## Ruddlesden-Popper-type Ba3Zr2O7, sp. gr. I4/mmm, zero external stress, indexed on the ideal Ruddlesden-Popper cell, b ≥ a
r2SCAN+rVV10 results
remark: this method missed its lab check; functionals give different space groups
soft-mode share of the ionic permittivity along a: 0.60
soft-mode share of the ionic permittivity along b: 0.60

## anatase TiO2 with 5 Ge for Ti in 8 formula units, one quasi-random cell, stress-free, space group P2, the ideal anatase cell's axes a ≤ b
r2SCAN+rVV10 results
remark: this method missed its lab check
soft-mode share of the ionic permittivity along a: 0.28
soft-mode share of the ionic permittivity along b: 0.28

## Nb-substituted CaTiO3 perovskite (2 Nb replacing Ti, 1 Ca vacancy, 8-f.u. cell), zero-stress geometry in P1, lowest-energy atomic arrangement found, axes chosen so that apc ≤ bpc ≤ cpc
DFT-LDA results
remark: the same calculation in r2SCAN+rVV10 missed its lab check; the perovskite cell's tilts and polarity may come from its cation order; the cell is polar, so this may be a frozen ferroelectric's response
soft-mode share of the ionic permittivity along a: 0.10

## Zr-doped SrTiO3 perovskite (6 Zr replacing Ti per 8 f.u.), one SQS supercell relaxed to zero stress, P21 symmetry, pseudocubic a ≤ b ≤ c
DFT-LDA results
remark: the same calculation in r2SCAN+rVV10 missed its lab check; the cell is polar, so this may be a frozen ferroelectric's response; omits the quantum motion that keeps real SrTiO3 non-polar
soft-mode share of the ionic permittivity along a: 0.10